Simulation summary

- bulk diffusion of Co in Rh: GGA-PBEsol (remark: the same calculation in r2SCAN missed its lab check) activation energy of diffusion, E$_a$, with any defect formation energy included 3.79 eV
- diffusion of oxygen atoms along the Σ9 coincidence-site-lattice symmetric tilt boundary (221)[1$\bar{1}$0] in fcc iridium: GGA-PBEsol (remark: the same calculation in r2SCAN missed its lab check) activation energy for diffusion along [1$\bar{1}$0] (including any defect formation energy) 0.20 eV, activation energy for diffusion along [11$\bar{4}$] (including any defect formation energy) 2.09 eV, activation energy in the easiest direction minus the bulk value -2.45 eV, activation energy in the easiest direction minus the bulk value, plus the segregation energy -3.44 eV
- Hf diffusion along the Σ7 (21-30)[0001] symmetric tilt grain boundary in hcp Ru: r²SCAN (remark: this method missed its lab check) activation energy for diffusion along [4$\bar{5}$10] (including any defect formation energy) 4.97 eV
- C diffusion along the coincidence interface of Ir(111) with TiN(001), matched at 16:11 surface cells, rotated by 4.3°, TiN strained by 3.6% and 0.3%: GGA-PBEsol (remark: the same calculation in r2SCAN missed its lab check; an idealized interface) activation energy for diffusion along [$\bar{1}$01] (including any defect formation energy) 2.38 eV, activation energy for diffusion along [1$\bar{2}$1] (including any defect formation energy) 2.38 eV, activation energy in the easiest direction minus the bulk value 0.65 eV, activation energy in the easiest direction minus the bulk value, plus the segregation energy -1.94 eV